Calculated properties

We ran DFT-HSE06 on the Tc_Al defect in corundum (Al2O3) (charge +2, spin 1, about C1 symmetry, nucleus: Al with 6 O at 1.81 to 2.04 Å, 2.89 Å from the atom with the most spin) (remark: the isotropic part lacks core polarization) and found that its principal ²⁷Al hyperfine value (smallest in size) is 7.32 MHz, its principal ²⁷Al hyperfine value (middle in size) is 7.48 MHz and its principal ²⁷Al hyperfine value (largest in size) is 10.6 MHz.
When Hf on Al's site next to Y on Al's site in wurtzite AlN (space group P63mc) (charge -1, spin 1, about Cs symmetry, nucleus: Al with 4 N at 1.82 to 1.90 Å, 5.47 Å from the atom with the most spin, mean of 2 alike) is calculated with DFT-HSE06 (remark: the isotropic part lacks core polarization), the principal ²⁷Al hyperfine value (smallest in size) is 13.3 MHz, the principal ²⁷Al hyperfine value (middle in size) is 13.5 MHz and the principal ²⁷Al hyperfine value (largest in size) is 15.5 MHz.